First-principles data

Formula  Case  Theory  Remark  Result
InGaZnO4 (amorphous, low density, 4.75 g/cm³)  In atom (neighbours O at 2.01, 2.02, 2.16 and 2.63 Å; nearest metal Ga at 2.81 Å; 2.08 Å from the defect) at an O vacancy (charge +1; the missing O was bonded to 2 In and 1 Ga; nearest metals Ga at 1.8 Å, In at 2.1 Å, Zn at 3.3 Å, In at 3.5 Å and In at 3.7 Å)  r²SCAN  a learned potential made the glass; this form is never the stable one in HSE06  net s spin on the atom (in its PAW sphere) 0.043 electrons; net p spin on the atom (in its PAW sphere) 0.055 electrons; net d spin on the atom (in its PAW sphere) 0.013 electrons
amorphous oxide of Ga and Zn in the atomic ratio 1:5  Zn atom (neighbours O at 1.93, 2.01, 2.14 and 2.18 Å; nearest metal Zn at 2.96 Å; 2.03 Å from the defect) at an O vacancy (charge +1; the missing O was bonded to 4 Zn; nearest metals Zn at 2.0 Å, Zn at 2.0 Å, Zn at 2.1 Å, Zn at 2.2 Å and Zn at 2.8 Å)  HSE06 on r2SCAN geometries  a learned potential made the glass; it may ionize in a larger cell; this form is never the stable one in HSE06  net s spin on the atom (in its PAW sphere) 0.005 electrons; net p spin on the atom (in its PAW sphere) 0.004 electrons; net d spin on the atom (in its PAW sphere) 0.007 electrons
amorphous oxide of Ga and Zn in the atomic ratio 5:1  H atom (no metal; nearest O at 2.62 and 2.70 Å; H at 0.746 Å) at an O vacancy holding two H (charge +1; as H2; the missing O was bonded to 3 Ga; nearest metals Ga at 1.7 Å, Ga at 2.6 Å, Ga at 2.8 Å, Ga at 2.9 Å and Ga at 3.4 Å)  LAK on r2SCAN geometries  a learned potential made the glass; this form is never the stable one in HSE06  net s spin on the atom (in its PAW sphere) 0.004 electrons
amorphous In-Ga oxide (In:Ga = 1:2)  Ga atom (neighbours O at 1.81, 1.83 and 1.84 Å; nearest metal In at 2.81 Å; 2.96 Å from the defect) at an O vacancy holding one H (charge 0; as H on metal; the missing O was bonded to 3 In and 1 Ga; nearest metals Ga at 1.8 Å, In at 2.2 Å, In at 2.4 Å, In at 2.8 Å and Ga at 3.0 Å)  HSE06 on r2SCAN geometries  a learned potential made the glass; this form is never the stable one in HSE06  net s spin on the atom (in its PAW sphere) 0.050 electrons; net p spin on the atom (in its PAW sphere) 0.081 electrons; net d spin on the atom (in its PAW sphere) 0.021 electrons
a-In–Ga–Zn–O with cation ratio In:Ga:Zn = 1:2:1  O atom (neighbours Ga at 1.85 Å (which has 4 O), In at 2.12 Å (6 O), In at 2.13 Å (3 O); 3.08 Å from the defect) at an O vacancy (charge +1; the missing O was bonded to 1 In and 2 Ga; nearest metals In at 1.7 Å, Ga at 2.0 Å, Ga at 2.0 Å, Ga at 3.6 Å and Ga at 3.8 Å)  HSE06 on r2SCAN geometries  a learned potential made the glass; this form is never the stable one in HSE06  net s spin on the atom (in its PAW sphere) 0.004 electrons; net p spin on the atom (in its PAW sphere) 0.052 electrons
a-In–Ga–Zn–O with cation ratio In:Ga:Zn = 2:1:1  O atom (neighbours Zn at 1.92 Å (which has 4 O), Zn at 1.95 Å (4 O), In at 2.20 Å (5 O), In at 2.28 Å (5 O); 2.63 Å from the defect) at an O vacancy holding two H (charge +1; as two H on metals; the missing O was bonded to 1 In, 1 Ga and 2 Zn; nearest metals In at 1.8 Å, Zn at 2.2 Å, Zn at 2.2 Å, Ga at 2.3 Å and Zn at 3.5 Å)  r²SCAN  a learned potential made the glass; the structure isn't a minimum in HSE06; this form is never the stable one in HSE06  net s spin on the atom (in its PAW sphere) 0.002 electrons; net p spin on the atom (in its PAW sphere) 0.067 electrons
amorphous oxide of In and Zn in the atomic ratio 1:1  O atom (neighbours Zn at 2.03 Å (which has 4 O), In at 2.17 Å (5 O), In at 2.31 Å (4 O), In at 2.49 Å (5 O); 3.02 Å from the defect) at an O vacancy (charge +1; the missing O was bonded to 2 In and 1 Zn; nearest metals In at 2.0 Å, Zn at 2.1 Å, In at 2.3 Å, In at 3.1 Å and Zn at 3.8 Å)  r²SCAN  a learned potential made the glass; it may ionize in a larger cell; this form is never the stable one in HSE06  net s spin on the atom (in its PAW sphere) 0.007 electrons; net p spin on the atom (in its PAW sphere) 0.056 electrons
a-In–Ga–Zn–O with cation ratio In:Ga:Zn = 1:1:4  Zn atom (neighbours O at 1.84, 1.98 and 2.02 Å; nearest metal Ga at 2.76 Å; 1.71 Å from the defect) at an O vacancy (charge +1; the missing O was bonded to 1 Ga and 3 Zn; nearest metals Ga at 1.7 Å, Zn at 1.7 Å, Zn at 2.2 Å, Zn at 2.6 Å and Zn at 2.9 Å)  r²SCAN  a learned potential made the glass; this form is never the stable one in HSE06  net s spin on the atom (in its PAW sphere) 0.001 electrons; net p spin on the atom (in its PAW sphere) 0.026 electrons; net d spin on the atom (in its PAW sphere) 0.031 electrons
a-In–Ga–Zn–O with cation ratio In:Ga:Zn = 5:1:6  H atom (neighbours Zn at 1.75 Å (which has 3 O), Zn at 1.89 Å (3 O); nearest O at 2.49 and 2.60 Å; H at 1.96 Å) with the most spin in its sphere at an O vacancy holding two H (charge +1; as two H on metals; the missing O was bonded to 4 Zn; nearest metals Zn at 1.8 Å, Zn at 1.9 Å, Zn at 1.9 Å, Zn at 2.1 Å and Ga at 3.5 Å)  HSE06 on r2SCAN geometries  a learned potential made the glass; the structure isn't a minimum in HSE06; this form is never the stable one in HSE06  net s spin on the atom (in its PAW sphere) 0.201 electrons
a-In–Ga–Zn–O with cation ratio In:Ga:Zn = 1:1:2  O atom (neighbours Zn at 1.84 Å (which has 3 O), Zn at 1.97 Å (4 O), Zn at 1.98 Å (5 O); 3.31 Å from the defect) at an O vacancy (charge +1; the missing O was bonded to 2 In and 2 Zn; nearest metals Zn at 2.0 Å, In at 2.1 Å, In at 2.3 Å, Zn at 2.4 Å and In at 3.2 Å)  r²SCAN  a learned potential made the glass; this form is never the stable one in HSE06  net s spin on the atom (in its PAW sphere) 0.003 electrons; net p spin on the atom (in its PAW sphere) 0.052 electrons
amorphous In-Ga-Zn oxide (In:Ga:Zn = 1:3:6)  O atom (neighbours Zn at 1.89 Å (which has 4 O), Ga at 1.93 Å (3 O), Zn at 2.10 Å (4 O), Zn at 2.11 Å (5 O); 3.66 Å from the defect) at an O vacancy holding one H (charge 0; as H on metal; the missing O was bonded to 2 Ga and 1 Zn; nearest metals Ga at 1.8 Å, Zn at 2.0 Å, Ga at 2.4 Å, Zn at 2.5 Å and Zn at 3.1 Å)  LAK on r2SCAN geometries  a learned potential made the glass; it may ionize in a larger cell; this form is never the stable one in HSE06  net s spin on the atom (in its PAW sphere) 0.006 electrons; net p spin on the atom (in its PAW sphere) 0.064 electrons
amorphous oxide of In and Ga in the atomic ratio 1:5  O atom (neighbours Ga at 1.83 Å (which has 4 O), Ga at 1.88 Å (4 O), In at 2.09 Å (4 O); 2.98 Å from the defect) at an O vacancy (charge +1; the missing O was bonded to 1 In and 2 Ga; nearest metals Ga at 1.8 Å, In at 2.0 Å, Ga at 2.5 Å, Ga at 3.4 Å and Ga at 3.5 Å)  r²SCAN  a learned potential made the glass  net s spin on the atom (in its PAW sphere) 0.008 electrons; net p spin on the atom (in its PAW sphere) 0.055 electrons
a-In–Ga–Zn–O with cation ratio In:Ga:Zn = 1:4:1  In atom (neighbours O at 2.10, 2.10, 2.12, 2.14 and 2.17 Å; nearest metal Ga at 3.26 Å; 4.43 Å from the defect) at an O vacancy (charge +1; the missing O was bonded to 3 Ga and 1 Zn; nearest metals Ga at 1.7 Å, Ga at 2.0 Å, Ga at 2.4 Å, Zn at 2.6 Å and Ga at 3.6 Å)  HSE06 on r2SCAN geometries  a learned potential made the glass; this form is never the stable one in HSE06  net s spin on the atom (in its PAW sphere) 0.003 electrons; net p spin on the atom (in its PAW sphere) 0.001 electrons; net d spin on the atom (in its PAW sphere) 0.001 electrons
a-In–Ga–Zn–O with cation ratio In:Ga:Zn = 5:1:3  In atom (neighbours O at 2.11, 2.14, 2.15, 2.21 and 2.48 Å; nearest metal Zn at 3.04 Å; 2.09 Å from the defect) at an O vacancy (charge +1; the missing O was bonded to 3 In and 1 Zn; nearest metals Zn at 1.8 Å, In at 2.1 Å, In at 2.2 Å, In at 2.8 Å and Zn at 3.0 Å)  r²SCAN  a learned potential made the glass; it may ionize in a larger cell; this form is never the stable one in HSE06  net s spin on the atom (in its PAW sphere) 0.049 electrons; net p spin on the atom (in its PAW sphere) 0.028 electrons; net d spin on the atom (in its PAW sphere) 0.008 electrons
amorphous In-Ga oxide (In:Ga = 1:1)  O atom (neighbours Ga at 1.94 Å (which has 3 O), Ga at 2.08 Å (5 O), In at 2.24 Å (6 O), In at 2.26 Å (6 O); 2.79 Å from the defect) at an O vacancy holding two H (charge +1; as H2; the missing O was bonded to 1 In and 2 Ga; nearest metals Ga at 1.8 Å, In at 2.1 Å, Ga at 3.0 Å, Ga at 3.0 Å and Ga at 3.2 Å)  LAK on r2SCAN geometries  a learned potential made the glass; it may ionize in a larger cell; this form is never the stable one in HSE06  net s spin on the atom (in its PAW sphere) 0.005 electrons; net p spin on the atom (in its PAW sphere) 0.036 electrons
amorphous oxide of Ga and Zn in the atomic ratio 1:1  Ga atom (neighbours O at 1.83, 1.83, 1.86 and 1.87 Å; nearest metal Zn at 3.12 Å; 4.72 Å from the defect) at an O vacancy (charge +1; the missing O was bonded to 2 Ga and 2 Zn; nearest metals Ga at 1.9 Å, Zn at 1.9 Å, Zn at 2.5 Å, Zn at 3.0 Å and Ga at 3.1 Å)  HSE06 on r2SCAN geometries  a learned potential made the glass; this form is never the stable one in HSE06  net s spin on the atom (in its PAW sphere) 0.007 electrons; net p spin on the atom (in its PAW sphere) 0.007 electrons; net d spin on the atom (in its PAW sphere) 0.001 electrons
a-In–Ga–Zn–O with cation ratio In:Ga:Zn = 3:1:1  H atom (neighbours Zn at 1.70 Å (which has 4 O), Zn at 2.04 Å (4 O); nearest O at 2.28 and 2.31 Å) with the most spin in its sphere at interstitial H (charge 0; as H on metal; nearest metals Zn at 1.7 Å, Zn at 2.0 Å, In at 2.9 Å, In at 3.0 Å and In at 3.2 Å)  HSE06 on r2SCAN geometries  a learned potential made the glass; the structure isn't a minimum in HSE06; this form is never the stable one in HSE06  net s spin on the atom (in its PAW sphere) 0.264 electrons
a-In–Ga–Zn–O with cation ratio In:Ga:Zn = 1:3:2  Zn atom (neighbours O at 1.96, 1.96, 2.11 and 2.28 Å; nearest metal Zn at 2.74 Å; 1.66 Å from the defect) at an O vacancy (charge +1; the missing O was bonded to 1 In, 1 Ga and 1 Zn; nearest metals Zn at 1.7 Å, Ga at 1.9 Å, In at 2.6 Å, Ga at 3.0 Å and Ga at 3.0 Å)  r²SCAN  a learned potential made the glass; this form is never the stable one in HSE06  net s spin on the atom (in its PAW sphere) 0.031 electrons; net p spin on the atom (in its PAW sphere) 0.026 electrons; net d spin on the atom (in its PAW sphere) 0.009 electrons
amorphous oxide of Ga and Zn in the atomic ratio 2:1  Ga atom (neighbours O at 1.82, 1.83 and 1.87 Å; H at 1.71 Å; nearest metal Ga at 2.82 Å; 1.68 Å from the defect) at an O vacancy holding one H (charge 0; as H on metal; the missing O was bonded to 3 Ga; nearest metals Ga at 1.7 Å, Ga at 1.9 Å, Ga at 2.2 Å, Zn at 3.1 Å and Ga at 3.1 Å)  LAK on r2SCAN geometries  a learned potential made the glass; this form is never the stable one in HSE06  net s spin on the atom (in its PAW sphere) 0.002 electrons; net p spin on the atom (in its PAW sphere) 0.012 electrons; net d spin on the atom (in its PAW sphere) 0.018 electrons
a-In–Ga–Zn–O with cation ratio In:Ga:Zn = 2:1:2  Zn atom (neighbours O at 1.98, 2.01, 2.06 and 2.11 Å; nearest metal In at 2.97 Å; 2.02 Å from the defect) at an O vacancy (charge +1; the missing O was bonded to 2 Ga and 1 Zn; nearest metals Ga at 1.7 Å, Zn at 2.0 Å, Ga at 2.3 Å, Zn at 3.0 Å and In at 3.1 Å)  r²SCAN  a learned potential made the glass; it may ionize in a larger cell; this form is never the stable one in HSE06  net s spin on the atom (in its PAW sphere) 0.005 electrons; net p spin on the atom (in its PAW sphere) 0.009 electrons; net d spin on the atom (in its PAW sphere) 0.011 electrons
amorphous In-Zn oxide (In:Zn = 1:5)  Zn atom (neighbours O at 1.93, 1.99, 2.00 and 2.04 Å; H at 1.82 Å; nearest metal Zn at 2.86 Å; 1.82 Å from the defect) at interstitial H (charge 0; as H on metal; nearest metals Zn at 1.7 Å, Zn at 1.8 Å, Zn at 2.1 Å, Zn at 3.0 Å and Zn at 3.1 Å)  r²SCAN  a learned potential made the glass; the structure isn't a minimum in HSE06; this form is never the stable one in HSE06  net s spin on the atom (in its PAW sphere) -0.010 electrons; net p spin on the atom (in its PAW sphere) -0.006 electrons; net d spin on the atom (in its PAW sphere) 0.073 electrons
a-In–Ga–Zn–O with cation ratio In:Ga:Zn = 2:3:1  O atom (neighbours Ga at 2.05 Å (which has 5 O), In at 2.14 Å (5 O), In at 2.16 Å (6 O), In at 2.25 Å (4 O); 5.12 Å from the defect) at an O vacancy holding one H (charge 0; as H on metal; the missing O was bonded to 1 In and 2 Ga; nearest metals In at 2.0 Å, Zn at 2.2 Å, In at 3.1 Å, Ga at 3.2 Å and Ga at 3.2 Å)  LAK on r2SCAN geometries  a learned potential made the glass; this form is never the stable one in HSE06  net s spin on the atom (in its PAW sphere) 0.007 electrons; net p spin on the atom (in its PAW sphere) 0.063 electrons
amorphous In-Ga-Zn oxide (In:Ga:Zn = 3:1:2)  O atom (neighbours Zn at 1.92 Å (which has 4 O), Zn at 2.07 Å (5 O), In at 2.15 Å (5 O), In at 2.24 Å (6 O); 2.36 Å from the defect) with the most spin in its sphere at interstitial H (charge 0; as H on metal; nearest metals Zn at 1.7 Å, In at 1.9 Å, In at 2.8 Å, Zn at 2.9 Å and Zn at 3.0 Å)  HSE06 on r2SCAN geometries  a learned potential made the glass; the structure isn't a minimum in HSE06; this form is never the stable one in HSE06  net s spin on the atom (in its PAW sphere) 0.004 electrons; net p spin on the atom (in its PAW sphere) 0.190 electrons
amorphous oxide of In and Zn in the atomic ratio 2:1  O atom (neighbours In at 2.13 Å (which has 4 O), In at 2.14 Å (5 O), In at 2.20 Å (6 O), In at 2.23 Å (6 O); 3.53 Å from the defect) at an O vacancy holding one H (charge 0; as H on metal; the missing O was bonded to 2 In and 1 Zn; nearest metals In at 2.0 Å, In at 2.0 Å, Zn at 3.0 Å, Zn at 3.3 Å and In at 3.7 Å)  r²SCAN  a learned potential made the glass; it may ionize in a larger cell; this form is never the stable one in HSE06  net s spin on the atom (in its PAW sphere) 0.005 electrons; net p spin on the atom (in its PAW sphere) 0.051 electrons